Calculated properties

| formula | space group | system | functional | remark | result |
|---|---|---|---|---|---|
| Ti2Zn | #194 | - | PBEsol+SOC | - | average DOS within approximately ±0.2 eV of the Fermi level 1.736 states/eV per atom |
| In2Al2P3Sb | #160 | (11-20) in-plane biaxial strain of -1% | r2SCAN | - | lowest optical-branch frequency at the BZ center (negative for an imaginary mode) 43.21 cm⁻¹ |
| YRhC2 | #38 | -2% strain applied along the [010] axis | r2SCAN | - | lowest optical-branch frequency at the BZ center (negative for an imaginary mode) 147.4 cm⁻¹ |
| Ti2In | #63 | (001) in-plane biaxial strain of -2.25% | r2SCAN | - | maximum distance from In to its first-shell neighbors 3.108 Å; (001) out-of-plane strain 1.134 % |
| Lu2In2S | #166 | in the Sc2In2S lattice | SevenNet-l3i5 (machine-learned potential) | without LO-TO splitting | highest phonon wavenumber at q = 0 (without LO–TO splitting) 300 cm⁻¹ |
| TiVGe | I4/mmm | - | PBEsol | - | bulk modulus B0 163 GPa |
| TiGe | P4/mmm | - | PBEsol | - | volume per atom 15.3 Å³/atom |
| InGaNAs | #160 | under biaxial strain of -3% in the (0001) plane, other dimensions fixed | MACE-MPA-0 (machine-learned potential) | without LO-TO splitting | highest phonon wavenumber at q = 0 (without LO–TO splitting) 486 cm⁻¹ |
| MgZrIrIn | #216 | +3% strain applied along the [110] axis | TM | - | volume per atom 17.9 Å³/atom |
| LaScCN2O2 | #156 | - | mBEEF | - | volume per atom 14.2 Å³/atom |
| FeRuPt4 | #65 | - | PBEsol+DMFT | - | largest lasting magnetic moment of any d shell in the paramagnetic regime 2.526 μ_B; maximum instantaneous local moment of a d shell 2.785 μ_B |
| La2W4SiGe3C2 | #107 | +1.6% strain applied along the [110] axis | r2SCAN | - | a 6.042 Å; unit-cell edge length c 11.17 Å; D_calc 10.45 g/cm^3; average distance from each atom to its closest neighbor 2.357 Å; minimum distance from Si to its nearest neighbors 2.500 Å; maximum distance from Si to its first-shell neighbors 2.595 Å |
| InAl3Ga3P4Sb3 | #8 | - | SevenNet-0+D3(BJ) (machine-learned potential) | - | lowest optical-branch frequency at the BZ center (negative for an imaginary mode) 35.90 cm⁻¹ |
| BaMg2SbBi | #156 | - | LDA | - | conduction-band effective mass 0.30 m₀ |
| Sr3CaLi2 | #123 | in the Sr3CaZn2 lattice | WC | - | calculated energy band gap 0.00 eV |
| Si5C | #156 | - | GFN1-xTB (tight binding) | - | average DOS within approximately ±0.2 eV of the Fermi level 0.039 states/eV per atom |